formula & symmetry & case & theory & remark & result & lab value \\
\hline
GeSi4C & P3m1 & +2% (0001) biaxial strain & LDA & - & electronic DOS in a window of about ±0.2 eV centered on the Fermi energy 0.105 states/eV per atom & - \\
CeAgCuGe2 & I-4m2 & -1% biaxial strain in the (001) plane & PBE & doubtful & electronic DOS in a window of about ±0.2 eV centered on the Fermi energy 1.512 states/eV per atom; spin polarisation in the vicinity of the Fermi level 78.29 % & - \\
TiZrSi2 & P2_1/m & -0.5% (010) biaxial strain & PBE & - & electronic DOS in a window of about ±0.2 eV centered on the Fermi energy 0.297 states/eV per atom; ΔE vs. the undeformed cell 0.710 meV per atom; average of the two in-plane principal stresses (tension taken as positive) -1.359 GPa & - \\
GaInNSb & R3m & +1.6% (0001) biaxial strain & PBEsol & - & electronic DOS in a window of about ±0.2 eV centered on the Fermi energy 0.213 states/eV per atom; average of the two in-plane principal stresses (tension taken as positive) 2.003 GPa & - \\
L12-ordered Fe3Pt & - & - & PW91 & - & electronic DOS in a window of about ±0.2 eV centered on the Fermi energy 1.058 states/eV per atom; spin polarisation in the vicinity of the Fermi level -57.26 %; maximum site-projected spin moment 2.755 Bohr magnetons & ordered moment = 2.7 μB (Cu3Au type, for Fe, 4.2 K, atomically ordered) \\
LiPtCd2 & Fm-3m & - & SCAN & - & electronic DOS in a window of about ±0.2 eV centered on the Fermi energy 0.303 states/eV per atom; Fermi-surface average of vF 10.78 10⁵ m/s & - \\
SnSi3C2Ge2 & Pm & +2.4% shear strain between [001] and [010] & LDA & doubtful: the k-mesh, or the interpolation on it, may be too coarse & electronic DOS in a window of about ±0.2 eV centered on the Fermi energy 0.229 states/eV per atom & - \\
W3Nb2C2N3 & P-6m2 & +1% (0001) biaxial strain & RPBE & - & electronic DOS in a window of about ±0.2 eV centered on the Fermi energy 0.264 states/eV per atom & - \\
WMg2B6 & P6/mmm & under biaxial strain of +2% in the (0001) plane, other dimensions fixed & PBE & - & electronic DOS in a window of about ±0.2 eV centered on the Fermi energy 0.262 states/eV per atom & - \\
ScSbTe3 & Immm & at p = 4 GPa & LDA & - & electronic DOS in a window of about ±0.2 eV centered on the Fermi energy 0.504 states/eV per atom & - \\
AuNi4Co2Fe & Pmm2 & +1% (100) biaxial strain & PBEsol & - & electronic DOS in a window of about ±0.2 eV centered on the Fermi energy 1.023 states/eV per atom; spin polarisation in the vicinity of the Fermi level -68.40 %; maximum site-projected spin moment 2.686 Bohr magnetons; ΔE vs. the undeformed cell 1.610 meV per atom; average of the two in-plane principal stresses (tension taken as positive) 2.317 GPa & - \\
InVCSn & P3m1 & at p = 0.5 GPa & r²SCAN & - & electronic DOS in a window of about ±0.2 eV centered on the Fermi energy 0.488 states/eV per atom; Fermi-surface average of vF 4.115 10⁵ m/s; spin polarisation in the vicinity of the Fermi level 38.02 %; maximum site-projected spin moment 1.690 Bohr magnetons & - \\
PbSi3C2Ge2 & Pm & - & PBE & - & electronic DOS in a window of about ±0.2 eV centered on the Fermi energy 0.296 states/eV per atom & - \\
Hg2TeS & P4/mmm & same cell size and shape as Pb2TeS & PBE & - & electronic DOS in a window of about ±0.2 eV centered on the Fermi energy 0.714 states/eV per atom; Fermi-surface average of vF 4.547 10⁵ m/s & - \\
Ga2Zr3 & P4/mbm & -0.75% (001) biaxial strain & PBEsol & - & electronic DOS in a window of about ±0.2 eV centered on the Fermi energy 1.099 states/eV per atom; average of the two in-plane principal stresses (tension taken as positive) -1.478 GPa & - \\
SiPI & P3m1 & - & LDA & - & electronic DOS in a window of about ±0.2 eV centered on the Fermi energy 0.314 states/eV per atom; Fermi-surface average of vF 3.510 10⁵ m/s & - \\
L10 CuAu & P4/mmm & - & MS2 & - & electronic DOS in a window of about ±0.2 eV centered on the Fermi energy 0.315 states/eV per atom & - \\
SrWO2Se & P4/mmm & - & LDA & - & electronic DOS in a window of about ±0.2 eV centered on the Fermi energy 0.548 states/eV per atom & - \\
hexagonal TaSi2 & - & under biaxial strain of -2.25% in the (11-20) plane, other dimensions fixed & PBE & - & electronic DOS in a window of about ±0.2 eV centered on the Fermi energy 0.310 states/eV per atom & - \\
B2 IrAl & Pm-3m & - & revTPSS & doubtful & electronic DOS in a window of about ±0.2 eV centered on the Fermi energy 0.222 states/eV per atom & - \\
Ga-I & - & -1.2% (001) biaxial strain & RPBE+D3 & - & electronic DOS in a window of about ±0.2 eV centered on the Fermi energy 0.215 states/eV per atom; ΔE vs. the undeformed cell 2.320 meV per atom; average of the two in-plane principal stresses (tension taken as positive) -1.334 GPa & - \\
AlTa3ZrC5 & R3m & -2.25% uniaxial deformation along [0001] & WC & - & electronic DOS in a window of about ±0.2 eV centered on the Fermi energy 0.226 states/eV per atom & - \\
Co3RuSi4 & R3 & +1.5% (10-10) biaxial strain & PBE & - & electronic DOS in a window of about ±0.2 eV centered on the Fermi energy 0.495 states/eV per atom; spin polarisation in the vicinity of the Fermi level -56.68 %; maximum site-projected spin moment 0.325 Bohr magnetons & - \\
Nb3Zr & Cmmm & under biaxial strain of +2.4% in the (001) plane, other dimensions fixed & PBEsol & - & electronic DOS in a window of about ±0.2 eV centered on the Fermi energy 1.628 states/eV per atom; Fermi-surface average of vF 3.406 10⁵ m/s; ΔE vs. the undeformed cell 17.00 meV per atom; average of the two in-plane principal stresses (tension taken as positive) 6.581 GPa & - \\
TiNbN2 & P4/mmm & under biaxial strain of +2% in the (100) plane, other dimensions fixed & PBEsol & - & electronic DOS in a window of about ±0.2 eV centered on the Fermi energy 0.467 states/eV per atom; Fermi-surface average of vF 7.723 10⁵ m/s; ΔE vs. the undeformed cell 16.55 meV per atom; average of the two in-plane principal stresses (tension taken as positive) 13.71 GPa & - \\
B2 TaRu & Pm-3m & - & WC & - & electronic DOS in a window of about ±0.2 eV centered on the Fermi energy 1.559 states/eV per atom; Fermi-surface average of vF 3.021 10⁵ m/s & - \\
WGeSi & C2/m & - & r²SCAN & doubtful & electronic DOS in a window of about ±0.2 eV centered on the Fermi energy 0.111 states/eV per atom & - \\
Heusler InCo2Fe & - & - & revPBE & doubtful & electronic DOS in a window of about ±0.2 eV centered on the Fermi energy 0.491 states/eV per atom; spin polarisation in the vicinity of the Fermi level -17.24 % & - \\
CuSn3O4 & P4mm & -0.5% biaxial strain in the (001) plane & LDA & - & electronic DOS in a window of about ±0.2 eV centered on the Fermi energy 0.214 states/eV per atom & - \\
Ga2SSeTe & - & atomically thin sheet, same cell size and shape as Sb2SSeTe & PBEsol & - & electronic DOS in a window of about ±0.2 eV centered on the Fermi energy 0.461 states/eV per atom & - \\
RuCaSrO4 & I4mm & - & RPBE & - & electronic DOS in a window of about ±0.2 eV centered on the Fermi energy 0.481 states/eV per atom; spin polarisation in the vicinity of the Fermi level 7.07 % & - \\
FeSrNO2 & P4/mmm & at p = 7.5 GPa & PBEsol & - & electronic DOS in a window of about ±0.2 eV centered on the Fermi energy 0.437 states/eV per atom; spin polarisation in the vicinity of the Fermi level -13.98 %; maximum site-projected spin moment 1.775 Bohr magnetons & - \\